{"formula": "AuCu₅Sn₄Bi₂", "sg": "#8", "case": "-2.25% (001) biaxial strain, out-of-plane dimension fixed", "xc": "PET-OMAD-S (machine-learned potential)", "energy relative to the unstrained structure [meV per atom]": 12.21, "mean in-plane stress σ∥ (positive = tensile) [GPa]": -4.660}
{"formula": "Pt₈GeSi₇", "sg": "#6", "case": "-1.2% isotropic strain within the (001) plane", "xc": "SevenNet-0 (machine-learned potential)", "energy relative to the unstrained structure [meV per atom]": 1.806, "mean in-plane stress σ∥ (positive = tensile) [GPa]": -1.471}
{"formula": "rock-salt SnTe", "case": "+2.25% isotropic strain within the (0001) plane", "xc": "DFT-PBEsol", "energy relative to the unstrained structure [meV per atom]": 6.494, "mean in-plane stress σ∥ (positive = tensile) [GPa]": 1.471}
{"formula": "alpha-quartz SiO₂", "sg": "#154", "case": "+3.6% isotropic strain within the (0001) plane", "xc": "Tersoff (force field)", "energy relative to the unstrained structure [meV per atom]": 11.56, "mean in-plane stress σ∥ (positive = tensile) [GPa]": 3.745}
{"formula": "Si₅C₃", "sg": "#8", "case": "under +2.25% shear between [001] and [010]", "xc": "PET-MAD-S 1.6 (machine-learned potential)", "energy relative to the unstrained structure [meV per atom]": 2.467, "shear stress [GPa]": 2.944}
{"formula": "HfSiC₂", "sg": "#160", "case": "under +3.38% shear between [112̄0] and [11̄00]", "xc": "DFT-r2SCAN", "energy relative to the unstrained structure [meV per atom]": 4.944, "shear stress [GPa]": 3.539}
{"formula": "SnGeO₄", "sg": "#65", "case": "+2% isotropic strain within the (001) plane", "xc": "PBE+D3(BJ)", "energy relative to the unstrained structure [meV per atom]": 8.096, "mean in-plane stress σ∥ (positive = tensile) [GPa]": 5.934}
{"formula": "Ga₅PAs₄", "sg": "#160", "case": "+1.5% (0001) biaxial strain, out-of-plane dimension fixed", "xc": "DFT-PBEsol", "energy relative to the unstrained structure [meV per atom]": 5.119, "mean in-plane stress σ∥ (positive = tensile) [GPa]": 2.547}
{"formula": "NbW₂CN₂", "sg": "#187", "case": "+2.4% [0001] uniaxial strain", "xc": "PET-OMAD-S (machine-learned potential)", "energy relative to the unstrained structure [meV per atom]": 10.54, "σ_uniaxial (tensile > 0) [GPa]": 13.41}
{"formula": "Mn₂InB₂", "sg": "#65", "case": "under +1.8% shear between [001] and [100]", "xc": "PET-OMat-S (machine-learned potential)", "energy relative to the unstrained structure [meV per atom]": 1.198, "shear stress [GPa]": 2.011}
{"formula": "ZnSnCSe", "sg": "#24", "case": "-0.75% [010] uniaxial strain", "xc": "PBEsol+U", "energy relative to the unstrained structure [meV per atom]": 0.219, "σ_uniaxial (tensile > 0) [GPa]": -0.488}
{"formula": "MnCoF₄", "sg": "#65", "case": "+1.6% [100] uniaxial strain", "xc": "DFT-PBE", "remark": "doubtful: it includes the strain energy of another functional's geometry", "energy relative to the unstrained structure [meV per atom]": -1.099}